Computed values

At the r2SCAN level, Ba₂BrCuO₂ in R3̄m shows an energy of formation of -2.32 eV/atom. At the LDA level, Cd₃HgMg₂S₆ in P3m1 shows an energy of formation of -0.86 eV/atom.